DFT results

## Ba4P2Se in I41/amd
r2SCAN+rVV10 results
remark: has imaginary modes; without LO-TO splitting
highest-frequency Γ mode without LO–TO splitting: 253 cm^-1

## Ag3CrSe4 in P-43m
r2SCAN+rVV10 results
remark: without LO-TO splitting
highest-frequency Γ mode without LO–TO splitting: 283 cm^-1

## Au2BaGeS2Se2 in C2
r2SCAN+rVV10 results
remark: without LO-TO splitting
highest-frequency Γ mode without LO–TO splitting: 361 cm^-1

## indium tin selenide In2SnSe4 in C2/m
r2SCAN+rVV10 results
remark: has imaginary modes; without LO-TO splitting
highest-frequency Γ mode without LO–TO splitting: 193 cm^-1

## ordered TiGe1.5Si0.5 in Pmma
r²SCAN results
remark: without LO-TO splitting
highest-frequency Γ mode without LO–TO splitting: 304 cm^-1

## BiO5PV in P-1
r2SCAN+U results
remark: without LO-TO splitting
highest-frequency Γ mode without LO–TO splitting: 1069 cm^-1

## Ag2HfF7 in C2/c
r²SCAN results
remark: without LO-TO splitting
highest-frequency Γ mode without LO–TO splitting: 539 cm^-1

## Mg2CdZn2S5 in I-4m2
r²SCAN results
remark: without LO-TO splitting
highest-frequency Γ mode without LO–TO splitting: 416 cm^-1

## yttrium molybdenum oxide YMoO4 in C2/c
PBEsol+U results
remark: without LO-TO splitting
highest-frequency Γ mode without LO–TO splitting: 792 cm^-1

## Al2SSe2 in C2/m
r2SCAN+rVV10 results
remark: without LO-TO splitting
highest-frequency Γ mode without LO–TO splitting: 456 cm^-1

## NOZr3 in R-3
r²SCAN results
remark: without LO-TO splitting
highest-frequency Γ mode without LO–TO splitting: 517 cm^-1

## Al2CrS4 in I-4
r²SCAN results
remark: without LO-TO splitting
highest-frequency Γ mode without LO–TO splitting: 451 cm^-1